Calculated properties

interstitial Cl in amorphous In-Ga-Zn-O with an In:Ga:Zn atomic ratio of 4:2:3, charge -1, as a chloride ion, with Cl bonded to Zn at 2.62 Å, In at 2.71 Å, Zn at 2.78 Å, In at 2.82 Å, In at 2.82 Å by r2SCAN (remark: a learned potential made the glass) -> highest harmonic wavenumber of the defect's atoms, with the host held 254 cm-1, Bader charge of that Cl -0.70 e
interstitial Cl in amorphous In-Ga-Zn oxide (In:Ga:Zn = 1:3:2), charge -1, as a chloride ion, with Cl bonded to Ga at 2.35 Å, Ga at 2.55 Å by r2SCAN (remark: a learned potential made the glass) -> highest harmonic wavenumber of the defect's atoms, with the host held 256 cm-1, Bader charge of that Cl -0.68 e
interstitial O in amorphous In-Zn-O with an In/Zn atomic ratio of 5/1, charge -2, as an oxide ion, with O bonded to In at 2.05 Å, In at 2.06 Å, In at 2.12 Å by r2SCAN (remark: a learned potential made the glass) -> highest harmonic wavenumber of the defect's atoms, with the host held 670 cm-1, Bader charge of that O -1.30 e
fluorine substituting for oxygen in amorphous indium gallium zinc oxide (In:Ga:Zn = 2:1:3), defect charge +1, fluoride anion with In–F bonds of 2.08 Å and 2.20 Å by r2SCAN (remark: a learned potential made the glass) -> highest harmonic wavenumber of the defect's atoms, with the host held 450 cm-1, Bader charge of that F -0.79 e
interstitial O in amorphous In-Ga-Zn oxide (In:Ga:Zn = 1:4:1), charge -2, as an oxide ion, with O bonded to Ga at 1.86 Å, Ga at 1.92 Å, In at 2.23 Å by r2SCAN (remark: a learned potential made the glass) -> highest harmonic wavenumber of the defect's atoms, with the host held 597 cm-1, Bader charge of that O -1.32 e
interstitial O in amorphous In-Ga-O with an In/Ga atomic ratio of 1/5, charge -2, as an oxide ion, with O bonded to Ga at 1.85 Å, In at 2.10 Å, In at 2.11 Å by r2SCAN (remark: a learned potential made the glass) -> highest harmonic wavenumber of the defect's atoms, with the host held 650 cm-1, Bader charge of that O -1.30 e
fluorine substituting for oxygen in amorphous indium gallium zinc oxide (In:Ga:Zn = 5:1:6), charge: +1, species: fluoride, F neighbors: Zn 2.07 Å, In 2.28 Å, In 2.32 Å by r2SCAN (remark: a learned potential made the glass) -> highest harmonic wavenumber of the defect's atoms, with the host held 337 cm-1, Bader charge of that F -0.80 e
interstitial F in amorphous In-Ga-O with an In/Ga atomic ratio of 3/1, -1 charge state, F as fluoride coordinated to Ga (1.98 Å) and In (2.24 Å) by r2SCAN (remark: a learned potential made the glass) -> highest harmonic wavenumber of the defect's atoms, with the host held 413 cm-1, Bader charge of that F -0.82 e
Cl on O's site in amorphous In-Zn oxide (In:Zn = 1:5), charge +1, as a chloride ion, with Cl bonded to Zn at 2.30 Å, Zn at 2.42 Å, Zn at 2.42 Å, Zn at 2.79 Å, Zn at 2.79 Å by r2SCAN (remark: a learned potential made the glass) -> highest harmonic wavenumber of the defect's atoms, with the host held 284 cm-1, Bader charge of that Cl -0.66 e
amorphous InGaZnO$_4$ with one O atom replaced by F, charge +1, as a fluoride ion, with F bonded to Zn at 2.12 Å, Ga at 2.21 Å, In at 2.22 Å by r2SCAN (remark: a learned potential made the glass) -> highest harmonic wavenumber of the defect's atoms, with the host held 327 cm-1, Bader charge of that F -0.79 e
interstitial O in amorphous In-Ga-Zn-O with an In:Ga:Zn atomic ratio of 2:3:1, charge -2, as an oxide ion, with O bonded to Ga at 1.91 Å, In at 2.08 Å, In at 2.23 Å, In at 2.45 Å by r2SCAN (remark: a learned potential made the glass) -> highest harmonic wavenumber of the defect's atoms, with the host held 548 cm-1, Bader charge of that O -1.27 e
interstitial F in amorphous Ga-Zn oxide (Ga:Zn = 5:1), charge -1, as a fluoride ion, with F bonded to Ga at 1.94 Å, Ga at 1.95 Å by r2SCAN (remark: a learned potential made the glass) -> highest harmonic wavenumber of the defect's atoms, with the host held 440 cm-1, Bader charge of that F -0.78 e